Calculated properties

Ti4IrRh [P4/mmm, #123] was studied in PET-OMAD-S (machine-learned potential), where its lowest optical phonon at the zone centre (negative if imaginary) equals 103.0 cm⁻¹.
Nb5Al [Cmmm, #65] was studied in PET-MAD-S 1.6 (machine-learned potential), where its lowest optical phonon at the zone centre (negative if imaginary) equals 96.12 cm⁻¹.
Within PET-OMAD-S (machine-learned potential), WPt2Ge3 [Pmc2_1, #26] is found to have a lowest optical phonon at the zone centre (negative if imaginary) of 63.32 cm⁻¹.
MgYbGa4 [P-6m2, #187] was studied in PBEsol, where its lowest optical phonon at the zone centre (negative if imaginary) equals 105.5 cm⁻¹.
Rh2CuAl8 [C2/m, #12] was studied in PET-MAD-S 1.6 (machine-learned potential), where its lowest optical phonon at the zone centre (negative if imaginary) equals 85.22 cm⁻¹.
Ta3Se4 [P63/m] was studied in PBEsol, where its lowest optical phonon at the zone centre (negative if imaginary) equals 59.48 cm⁻¹.
Ga3Al2N2P3 [Cm, #8] was studied in PBEsol, where its lowest optical phonon at the zone centre (negative if imaginary) equals 91.87 cm⁻¹.
Within PBEsol, Ag2AlBO4 [I-4, #82] is found to have a lowest optical phonon at the zone centre (negative if imaginary) of 73.01 cm⁻¹.
Within MACE-MPA-0 (machine-learned potential), CsRb2MgBr5 [Immm, #71] is found to have a lowest optical phonon at the zone centre (negative if imaginary) of 25.86 cm⁻¹.
Within PET-OMAD-S (machine-learned potential), TiPSe [Immm, #71] is found to have a lowest optical phonon at the zone centre (negative if imaginary) of 131.5 cm⁻¹.
Within PBEsol, WCu4Al3 [P4/mmm, #123] is found to have a lowest optical phonon at the zone centre (negative if imaginary) of 79.73 cm⁻¹.
Hf2CSi [P6_3/mmc, #194] was studied in PBEsol, where its lowest optical phonon at the zone centre (negative if imaginary) equals 64.98 cm⁻¹.